First-principles data

## TiSi<sub>2</sub>(001) (Strukturbericht C54, clean surface), F atom (in F4W; bonded to W, and to Ti of the surface; one of 2 alike) of reacted WF6 (split into F4W (on Si and Ti), F (on Si and Ti) and F (on Ti)), surface coverage 0.64 nm⁻²
RPBE ΔSCF on r2SCAN+rVV10 geometries results
remark: not checked against measurements; the thin slab distorts; the surface is metastable, as it has a lower form; other products may be lower
F 1s BE shift (after adding the work function of the surface without adsorbates, reference: F attached to W in WF<sub>6</sub> vapor): -4.23 eV

## hydroxylated α-cristobalite SiO<sub>2</sub>(101) (single silanols, 4.9 OH/nm²), F atom (bonded to B; F-B 1.34 Å) of intact adsorbed BF3, surface coverage 0.61 nm⁻²
r2SCAN ΔSCF on r2SCAN+rVV10 geometries results
remark: not checked against measurements
F 1s XPS chemical shift referenced to the F atom bonded to B in the free BF<sub>3</sub> molecule: -2.61 eV
initial-state contribution to the fluorine 1s chemical shift from fluorine bonded to boron in BF<sub>3</sub> vapour: -1.67 eV
final-state relaxation contribution to the F 1s chemical shift from fluorine bonded to boron in the free BF<sub>3</sub> molecule: -0.94 eV

## 4H-SiC(0001), with one H on each top Si atom, F atom (in HF, which has no bond to the surface; bonded to H; donating an H bond to F) of reacted XeF2 (split into Xe (with no bond to the surface), HF (with H from the slab, with no bond to the surface) and F (on Si)), coverage 1.02 per nm²
r2SCAN ΔSCF on r2SCAN+rVV10 geometries results
remark: not checked against measurements; other products may be lower
F 1s XPS chemical shift referenced to the F atom bonded to Xe in the free XeF<sub>2</sub> molecule: 0.11 eV
initial-state contribution to the fluorine 1s chemical shift from fluorine bonded to xenon in XeF<sub>2</sub> vapour: -0.76 eV
final-state relaxation contribution to the F 1s chemical shift from fluorine bonded to xenon in the free XeF<sub>2</sub> molecule: 0.87 eV

## baddeleyite-type hafnium oxide, F<sub>O</sub>-F<sub>i</sub> pair, charge 0, on the O site with 3 Hf at 2.04 to 2.14 Å, atom: F with 1 F at 2.21 Å, 3 Hf at 2.24 to 2.47 Å and 7 O at 2.36 to 2.85 Å, part of the defect
PBEsol ΔSCF on r2SCAN geometries results
remark: such values missed their lab check, which had only other elements
F 1s BE shift referenced to the fluorine-on-oxygen defect with charge +1: -1.73 eV